compound & space group & case & method & remark & result \\
\hline
orthorhombic ordered Cd$_{0.5}$Zn$_{0.5}$Se$_{0.25}$Te$_{0.75}$ & #42 & - & PET-OMAD-S (machine-learned potential) & - & shear modulus (Hill average) 18.09 GPa; Young's modulus (Hill average) 48.03 GPa; Poisson's ratio (Hill average) 0.328; longitudinal speed of sound in a polycrystal 3.501 km/s; transverse speed of sound in a polycrystal 1.772 km/s; elastic Debye temperature 191.5 K \\
rhombohedral ruthenium palladium silicide RuPd$_2$Si$_4$ & #166 & - & MACE-MPA-0 (machine-learned potential) & - & shear modulus (Hill average) 21.27 GPa; Young's modulus (Hill average) 60.90 GPa; elastic constant C11 146.8 GPa; elastic constant C12 144.4 GPa; elastic constant C13 126.5 GPa; elastic constant C33 283.7 GPa \\
monoclinic indium sulfide In$_3$S$_4$ & #12 & - & PET-OMat-S (machine-learned potential) & - & shear modulus (Hill average) 21.65 GPa; Young's modulus (Hill average) 55.39 GPa; energy relative to the Fd-3m structure 18.67 meV/atom; Poisson's ratio (Hill average) 0.279; longitudinal speed of sound in a polycrystal 3.881 km/s; transverse speed of sound in a polycrystal 2.148 km/s \\
Ga4Al3P4As3 & Imm2 & - & PET-OMat-S (machine-learned potential) & - & shear modulus (Hill average) 43.43 GPa; Young's modulus (Hill average) 108.1 GPa; Poisson's ratio (Hill average) 0.245; Vickers hardness (empirical estimate) 6.558 GPa; longitudinal speed of sound in a polycrystal 5.807 km/s; transverse speed of sound in a polycrystal 3.375 km/s \\
Fe6IrSi & R-3m & on the lattice of Fe6IrGa & PET-OMat-S (machine-learned potential) & - & shear modulus (Hill average) 61.35 GPa; Young's modulus (Hill average) 161.8 GPa; elastic constant C11 266.8 GPa; elastic constant C12 99.23 GPa; elastic constant C13 80.29 GPa; elastic constant C33 284.8 GPa \\
TaCo4 & I4/m & - & MACE-MPA-0 (machine-learned potential) & doubtful: it relaxed to a cell whose proportions differ from the given one's by over 8% & shear modulus (Hill average) 91.49 GPa; Young's modulus (Hill average) 240.0 GPa; elastic constant C11 329.7 GPa; elastic constant C12 151.1 GPa; elastic constant C13 175.5 GPa; elastic constant C33 256.5 GPa \\
rhombohedral BeCd$_3$S$_2$Se$_2$ & #160 & - & PET-OMAD-S (machine-learned potential) & - & shear modulus (Hill average) 15.39 GPa; Young's modulus (Hill average) 42.46 GPa; elastic constant C11 72.00 GPa; elastic constant C12 48.67 GPa; elastic constant C13 43.83 GPa; elastic constant C33 120.4 GPa \\
orthorhombic titanium vanadium oxide TiVO$_4$ & #26 & - & DFT (r2SCAN) & - & shear modulus (Hill average) 59.89 GPa; Young's modulus (Hill average) 147.3 GPa; largest spin moment on one atom 0.842 μB; Poisson's ratio (Hill average) 0.230; longitudinal speed of sound in a polycrystal 6.445 km/s; transverse speed of sound in a polycrystal 3.819 km/s \\
tetragonal Ca$_3$PClBr$_2$ & #123 & - & SevenNet-0+D3(BJ) (machine-learned potential) & - & shear modulus (Hill average) 22.13 GPa; Young's modulus (Hill average) 57.28 GPa; elastic constant C11 105.0 GPa; elastic constant C12 18.81 GPa; elastic constant C13 17.88 GPa; elastic constant C33 98.42 GPa \\
monoclinic ZrSn$_2$S$_2$Se$_4$ & #8 & - & PET-OMat-S+D3(BJ) (machine-learned potential) & - & shear modulus (Hill average) 16.91 GPa; Young's modulus (Hill average) 43.26 GPa; Poisson's ratio (Hill average) 0.279 \\
monoclinic potassium sodium bismuth phosphide K$_6$Na$_6$BiP$_3$ & #8 & - & PET-MAD-S 1.6 (machine-learned potential) & - & shear modulus (Hill average) 11.44 GPa; Young's modulus (Hill average) 28.25 GPa; Poisson's ratio (Hill average) 0.235; longitudinal speed of sound in a polycrystal 3.811 km/s; transverse speed of sound in a polycrystal 2.243 km/s; elastic Debye temperature 236.1 K \\
rhombohedral cobalt palladium silicide CoPdSi$_4$ & #166 & - & PET-OMat-S (machine-learned potential) & - & shear modulus (Hill average) 44.23 GPa; Young's modulus (Hill average) 120.1 GPa; elastic constant C11 206.4 GPa; elastic constant C12 114.9 GPa; elastic constant C13 109.0 GPa; elastic constant C33 184.4 GPa \\
trigonal Mg$_3$Hg$_3$Se$_5$Te & #156 & - & PET-OMat-S+D3(BJ) (machine-learned potential) & - & shear modulus (Hill average) 12.84 GPa; Young's modulus (Hill average) 35.21 GPa; elastic constant C11 67.75 GPa; elastic constant C12 36.95 GPa; elastic constant C13 32.93 GPa; elastic constant C33 69.23 GPa \\
YGa3N4 & Pmm2 & - & GFN1-xTB (tight binding) & - & shear modulus (Hill average) 24.69 GPa; Young's modulus (Hill average) 67.84 GPa; Poisson's ratio (Hill average) 0.374; longitudinal speed of sound in a polycrystal 4.497 km/s; transverse speed of sound in a polycrystal 2.020 km/s; elastic Debye temperature 295.1 K \\
CsNbO3 & P4mm & - & SevenNet-l3i5 (machine-learned potential) & - & shear modulus (Hill average) 29.65 GPa; Young's modulus (Hill average) 76.97 GPa; elastic constant C11 142.3 GPa; elastic constant C12 80.07 GPa; elastic constant C13 36.34 GPa; elastic constant C33 60.78 GPa \\
tetragonal intermetallic Cu$_4$FeAl$_5$ & #123 & - & MACE-MPA-0 (machine-learned potential) & - & shear modulus (Hill average) 43.39 GPa; Young's modulus (Hill average) 116.9 GPa; elastic constant C11 179.1 GPa; elastic constant C12 118.8 GPa; elastic constant C13 116.7 GPa; elastic constant C33 124.1 GPa \\
triclinic potassium gallium bromide KGaBr$_6$ & #1 & same cell size and shape as RbGaBr$_6$ & DFT (r2SCAN) & - & shear modulus (Hill average) 2.17 GPa; Young's modulus (Hill average) 5.66 GPa; Poisson's ratio (Hill average) 0.304; longitudinal speed of sound in a polycrystal 1.573 km/s; transverse speed of sound in a polycrystal 0.834 km/s \\
trigonal zinc iridium bromide ZnIrBr$_6$ & #147 & - & PET-OMAD-S (machine-learned potential) & - & shear modulus (Hill average) 6.15 GPa; Young's modulus (Hill average) 15.94 GPa; highest zone-centre vibration of the computed cell 238.2 cm⁻¹; Poisson's ratio (Hill average) 0.296 \\
monoclinic ordered Ba$_2$AuSb$_{0.5}$P$_{0.5}$ & #10 & same cell size and shape as Ba$_4$Au$_2$AsP & PET-OMat-S+D3(BJ) (machine-learned potential) & - & shear modulus (Hill average) 12.39 GPa; Young's modulus (Hill average) 32.63 GPa; Poisson's ratio (Hill average) 0.317; longitudinal speed of sound in a polycrystal 2.731 km/s; transverse speed of sound in a polycrystal 1.413 km/s; elastic Debye temperature 141.8 K \\
trigonal intermetallic Nb$_2$Co$_8$NiTi & #156 & - & SevenNet-0 (machine-learned potential) & - & shear modulus (Hill average) 45.83 GPa; Young's modulus (Hill average) 127.5 GPa; elastic constant C11 278.2 GPa; elastic constant C12 166.4 GPa; elastic constant C13 147.5 GPa; elastic constant C33 271.9 GPa \\
orthorhombic intermetallic CrIr$_2$Co & #59 & - & PET-OMat-S (machine-learned potential) & - & shear modulus (Hill average) 147.9 GPa; Young's modulus (Hill average) 377.6 GPa; Poisson's ratio (Hill average) 0.276; longitudinal speed of sound in a polycrystal 5.433 km/s; transverse speed of sound in a polycrystal 3.021 km/s; elastic Debye temperature 429.4 K \\
monoclinic LuSbO$_4$ & #14 & same cell size and shape as LuBiO$_4$ & DFT (PBEsol) & - & shear modulus (Hill average) 38.39 GPa; Young's modulus (Hill average) 102.2 GPa; Poisson's ratio (Hill average) 0.331; longitudinal speed of sound in a polycrystal 4.431 km/s; transverse speed of sound in a polycrystal 2.230 km/s \\
Ba2MgRhO6 & Fm-3m & - & SevenNet-l3i5 (machine-learned potential) & not the ground state & shear modulus (Hill average) 51.03 GPa; Young's modulus (Hill average) 133.9 GPa; Poisson's ratio (Hill average) 0.312; longitudinal speed of sound in a polycrystal 5.561 km/s; transverse speed of sound in a polycrystal 2.905 km/s; elastic Debye temperature 404.6 K \\
hexagonal zirconium sulfide Zr$_3$S & #182 & - & DFT (r2SCAN) & - & shear modulus (Hill average) 39.70 GPa; Young's modulus (Hill average) 106.9 GPa; elastic constant C11 166.5 GPa; elastic constant C12 87.23 GPa; elastic constant C13 94.90 GPa; elastic constant C33 158.6 GPa \\